DFT results

formula, space group, system, functional, result
TiCr2Te6, "C2/m, No. 12", -, OFR2, DOS within ~0.4 eV of EF 0.434 states/eV per atom; DOS spin polarization near EF 28.93 %; largest atomic spin magnetic moment 2.946 μB
TaPtSSe3, "P3m1, No. 156", "As on the Se site (AsSe) (site 3 of 3), site fraction 1/12", rev-vdW-DF2, DOS within ~0.4 eV of EF 0.488 states/eV per atom
Mg2Rh, "Cmcm, No. 63", -, PBEsol, DOS within ~0.4 eV of EF 0.297 states/eV per atom
Sc4NiIn3, "P4/mmm, No. 123", -, PBEsol, DOS within ~0.4 eV of EF 0.708 states/eV per atom; DOS spin polarization near EF 8.59 %; largest atomic spin magnetic moment 0.318 μB